Calculated properties

α-Al2O3 [R-3c], Mn on Al's site, charge +1, spin 3/2, about C3 symmetry, nucleus: Al with 6 O at 1.85 to 1.96 Å, 3.28 Å from the atom with the most spin, mean of 3 alike by HSE06 (remark: the isotropic part lacks core polarization) -> ²⁷Al Fermi contact coupling A_iso 2.11 MHz, axial part b of the aluminum-27 hyperfine interaction (A∥ = A_iso + 2b) 0.71 MHz
wurtzite AlN [P63mc], B on Al's site next to B on Al's site, charge -1, spin 1/2, about C1 symmetry, nucleus: Al with 4 N at 1.90 to 1.96 Å, 3.06 Å from the atom with the most spin by r2SCAN on HSE06 geometries (remark: this charge is never the stable one; the isotropic part lacks core polarization) -> ²⁷Al Fermi contact coupling A_iso 32.1 MHz, axial part b of the aluminum-27 hyperfine interaction (A∥ = A_iso + 2b) 1.83 MHz